{"compound": "Rb3AsS4", "space_group": "I-43m", "method": "HSE06", "computed minimum direct band gap [eV]": 3.34, "computed E_g^SOC [eV]": 3.32}
{"compound": "TlPd2S3", "space_group": "P-3m1, no. 164", "method": "HSE06", "computed minimum direct band gap [eV]": 1.11, "computed E_g^SOC [eV]": 1.05, "computed minimum direct band gap with spin-orbit coupling [eV]": 1.06}
{"compound": "Fr2TeCl4", "space_group": "I4/mmm", "method": "HSE06", "computed minimum direct band gap [eV]": 3.32, "computed E_g^SOC [eV]": 3.26, "computed minimum direct band gap with spin-orbit coupling [eV]": 3.32}
{"compound": "SiF4", "space_group": "I-43m", "method": "HSE06", "computed minimum direct band gap [eV]": 11.13, "computed E_g^SOC [eV]": 10.30}
{"compound": "K6NpO6", "space_group": "R-3, no. 148", "method": "HSE06", "computed minimum direct band gap [eV]": 4.21}
{"compound": "ScSbO4", "space_group": "Cmmm, no. 65", "method": "HSE06", "computed minimum direct band gap [eV]": 3.46, "computed E_g^SOC [eV]": 3.46, "computed minimum direct band gap with spin-orbit coupling [eV]": 3.46}
{"compound": "Sr3Sc4O9", "space_group": "R3", "method": "GW (G0W0 from r2SCAN)", "computed minimum direct band gap [eV]": 5.59, "renormalisation factor Z at the valence-band maximum": 0.76, "CBM quasiparticle weight Z": 0.83, "computed E_g^SOC [eV]": 5.55, "computed minimum direct band gap with spin-orbit coupling [eV]": 5.59}
{"compound": "MgSiTeO6", "space_group": "P-31c, no. 163", "method": "r2SCAN", "computed minimum direct band gap [eV]": 4.14, "computed E_g^SOC [eV]": 4.03}
{"compound": "Sr4AsBr5", "space_group": "C2/m, no. 12", "method": "HSE06", "computed minimum direct band gap [eV]": 2.63, "computed E_g^SOC [eV]": 2.60}
{"compound": "Zn2Mn9O13", "space_group": "P-1, no. 2", "method": "r2SCAN+U", "computed minimum direct band gap [eV]": 0.72}
{"compound": "AlSn4Sb5", "space_group": "R3m, no. 160", "method": "HSE06", "computed minimum direct band gap [eV]": 0.78, "computed E_g^SOC [eV]": 0.35, "computed minimum direct band gap with spin-orbit coupling [eV]": 0.63}
{"compound": "FrZnCmS3", "space_group": "Cmcm, no. 63", "method": "HSE06", "computed minimum direct band gap [eV]": 3.59, "computed E_g^SOC [eV]": 3.41}
{"compound": "Rb2CdCl3F", "space_group": "Immm, no. 71", "method": "HSE06", "computed minimum direct band gap [eV]": 5.38, "computed E_g^SOC [eV]": 4.98}
{"compound": "C6H4N2O4", "space_group": "P21/c, no. 14", "method": "HSE06", "computed minimum direct band gap [eV]": 3.51, "computed E_g^SOC [eV]": 3.49}
{"compound": "Rb2BaCdP2", "space_group": "Pmc21, no. 26", "method": "HSE06", "computed minimum direct band gap [eV]": 0.80, "computed E_g^SOC [eV]": 0.75}
{"compound": "C10H11N3O2S", "space_group": "Cc, no. 9", "method": "HSE06", "computed minimum direct band gap [eV]": 4.23, "computed E_g^SOC [eV]": 4.22}
{"compound": "ordered In0.5Al0.5N", "space_group": "Pmc21, no. 26", "method": "GW (G0W0 from r2SCAN)", "computed minimum direct band gap [eV]": 2.81, "renormalisation factor Z at the valence-band maximum": 0.77, "CBM quasiparticle weight Z": 0.81, "computed E_g^SOC [eV]": 2.81, "computed minimum direct band gap with spin-orbit coupling [eV]": 2.81, "observed": "In0.5Al0.5N (alloy, wurtzite, P63mc): optical gap = 2.56 eV (film, sputtered on sapphire, degenerate n-type 10^20-10^21 cm-3, Burstein-Moss shifted)"}
{"compound": "KCuThSe2S", "space_group": "Cmcm", "method": "HSE06", "computed minimum direct band gap [eV]": 2.64, "computed E_g^SOC [eV]": 2.51, "computed minimum direct band gap with spin-orbit coupling [eV]": 2.64}
{"compound": "C9H14N2O7", "space_group": "P21, no. 4", "method": "HSE06", "computed minimum direct band gap [eV]": 4.80, "computed E_g^SOC [eV]": 4.75}
{"compound": "CaZn(CO3)2", "space_group": "R-3", "method": "GW (G0W0 from r2SCAN)", "computed minimum direct band gap [eV]": 8.53, "renormalisation factor Z at the valence-band maximum": 0.80, "CBM quasiparticle weight Z": 0.84, "computed E_g^SOC [eV]": 7.53, "computed minimum direct band gap with spin-orbit coupling [eV]": 8.52}
{"compound": "Li2FeCrO4", "space_group": "P-1, no. 2", "method": "HSE06", "computed minimum direct band gap [eV]": 2.98}
{"compound": "calcium pyroantimonate", "space_group": "Fd-3m, no. 227", "method": "HSE06", "computed minimum direct band gap [eV]": 1.44, "computed E_g^SOC [eV]": 1.44, "computed minimum direct band gap with spin-orbit coupling [eV]": 1.44, "observed": "Ca2Sb2O7 (weberite, Imma): band gap = 3.9 eV"}
{"compound": "rock-salt BaO", "space_group": "Fm-3m", "method": "GW (G0W0 from r2SCAN)", "computed minimum direct band gap [eV]": 3.84, "renormalisation factor Z at the valence-band maximum": 0.75, "CBM quasiparticle weight Z": 0.84, "computed E_g^SOC [eV]": 3.81, "computed minimum direct band gap with spin-orbit coupling [eV]": 3.81, "observed": "smallest direct gap = 3.98 eV (NaCl type, single crystal, 2 K, direct gap at X point), band gap = 3.8 eV"}
{"compound": "KOsONCl5", "space_group": "P21/m, no. 11", "method": "HSE06", "computed minimum direct band gap [eV]": 2.03}